DFT results

| Formula | Case | Method | Remark | Result |
|---|---|---|---|---|
| bare Cu(111) slab | reaction Si(OH)(OtBu)3 → C12H27O4Si* + H* (by O-H scission; Si(OH)(OtBu)3 = tris(tert-butoxy)(hydroxy)silane), 1.48 nm² surface unit cell, gas-phase pressure of 10 Pa | transition-state theory on r2SCAN+rVV10 | this method missed its lab check on sticking probabilities | Arrhenius activation energy of the reaction from the adsorbed state (250 °C) 0.71 eV; log10 of the prefactor of the reaction from the adsorbed state in s⁻¹ (250 °C) 12.7; log10 of the rate constant of the reaction from the adsorbed state in s⁻¹ (250 °C) 5.9; log10 of the reverse rate constant in s⁻¹ (250 °C) -0.1; log10 of the reaction probability per collision (250 °C) -0.5 |
| OH-terminated amorphous SiO2 (4.1 OH nm⁻²) | reaction O-[C10H23Si]* + MoO2Cl2 → O-MoOCl2(O[C10H23Si])* at a full inhibitor layer of (dimethylamino)dimethyl(octyl)silane (bound by SiMe2(nOct)(NMe2) + H* → SiC10H23* + C2H7N; 2.8 per nm²), in-plane cell area 1.45 nm² | r2SCAN+rVV10 | an unconfirmed saddle; one patch of a glass that a learned potential made; the slab has a lower form | reacting Si-O distance at the transition state (shorter of two) 1.90 Å; reacting Si-O distance at the transition state (longer of two) 2.07 Å; reacting Mo-O distance at the transition state 2.18 Å |
| Si0.5Ge0.5(100) with OH on the Si end and H on the Ge end of each dimer, placed on alternate sides of the row | reaction O-[C3H9Si]* + MoCl5 → O-MoCl4* + [C3H9Si]Cl at a full inhibitor layer of (dimethylamino)trimethylsilane (bound by SiMe3(NMe2) + H* → SiC3H9* + C2H7N; 3.3 per nm²), less one molecule per cell,, 1.22 nm² surface unit cell, gas-phase pressure of 10 Pa | transition-state theory on HSE06-D3(BJ)//r2SCAN+rVV10 | not checked against measurements; an electron may have moved between the precursor and the surface; its electronic state is in doubt; one random arrangement of the alloy; with estimated vibrations | log10 of the rate constant of the reaction from the adsorbed state in s⁻¹ (400 °C) -5.1 |
| amorphous MoO3 with 4.1 OH per nm² (a model of molybdenum's native oxide), carrying the product of O-H* + Ru(C6H6)(chd) → O-Ru(C6H6)(chd·H)* | reaction Ru(C6H6)(chd·H)* + H2 → Ru(chd·H)(H2)* + C6H6, 1.46 nm² surface unit cell, gas-phase pressure of 10 Pa | transition-state theory on optB88-vdW//r2SCAN+rVV10 | not checked against measurements; a lower path may exist; from a constrained structure, not a true saddle; its electronic state is in doubt; one patch of a glass that a learned potential made; the precursor's own reaction is doubtful; with estimated vibrations | log10 of the net rate per site in s⁻¹, ignoring competing reactions (150 °C) -12.8; log10 of the net rate per site in s⁻¹, ignoring competing reactions (250 °C) -9.8; log10 of the net rate per site in s⁻¹, ignoring competing reactions (350 °C) -7.8; log10 of the net rate per site in s⁻¹, ignoring competing reactions (450 °C) -6.3 |
| bare Ta(110) slab | reaction MoCl5 → MoCl4* + Cl* at a full inhibitor layer of aniline (bound by aniline → C6H6N* + ½ H2; 2.4 per nm²), less one molecule per cell,, in-plane cell area 1.23 nm² | r2SCAN+rVV10 | - | reacting Mo-Cl distance at the transition state 3.21 Å; reacting Mo-Ta distance at the transition state 3.19 Å; reacting Cl-Ta distance at the transition state 3.59 Å |
| amorphous HfO2 with 6.7 OH per nm² | reaction [C4H4N]* + Hf(NMe2)4 → NMe2* + [C4H4N]Hf(NMe2)3 (Hf(NMe2)4 = tetrakis(dimethylamido)hafnium) at a full inhibitor layer of pyrrole (bound by pyrrole + OH* → C4H4N* + H2O; 3.3 per nm²), less one molecule per cell,, 1.19 nm² cell, gas at 10 Pa | transition-state theory on HSE06-D3(BJ)//r2SCAN+rVV10 | not checked against measurements; from a constrained structure, not a true saddle; one patch of a glass that a learned potential made; the products lie above the transition state; with estimated vibrations | log10 of the net rate per site in s⁻¹, ignoring competing reactions (150 °C) -2.2; log10 of the net rate per site in s⁻¹, ignoring competing reactions (250 °C) -2.5; log10 of the net rate per site in s⁻¹, ignoring competing reactions (350 °C) -3.1 |
| OH-terminated amorphous Al2O3 (7.2 OH nm⁻²) | reaction O-H* + WOCl4 → O-WOCl3* + HCl at a full inhibitor layer of (dimethylamino)trimethylsilane (bound by SiMe3(NMe2) + H* → SiC3H9* + C2H7N; 2.7 per nm²), less one molecule per cell,, 1.11 nm² surface unit cell, gas-phase pressure of 10 Pa | transition-state theory on HSE06-D3(BJ)//r2SCAN+rVV10 | not checked against measurements; one patch of a glass that a learned potential made; the slab has a lower form; with estimated vibrations | Arrhenius activation energy of the reaction from the adsorbed state (400 °C) 0.57 eV; log10 of the rate constant of the reaction from the adsorbed state in s⁻¹ (400 °C) 9.0; log10 of the reverse rate constant in s⁻¹ (400 °C) 6.5; log10 of the rate constant of desorption of the gaseous product in s⁻¹ (400 °C) 13.0; log10 of the reaction probability per collision (400 °C) 0.0 |
| bare C54-TiSi2(001) | H2 adsorbed on a full inhibitor layer of pyridine (bound by pyridine → C5H4N* + H*; 3.8 per nm²), 1.57 nm² cell, gas at 10 Pa | transition-state theory on rev-vdW-DF2//r2SCAN+rVV10 | r2SCAN+rVV10 missed its lab check on layers' densities and losses; may be too slow, as its settled product isn't used; the slab has a lower form | log10 of the equilibrium fractional coverage by the intact molecule, ignoring reactions (250 °C) -9.8 |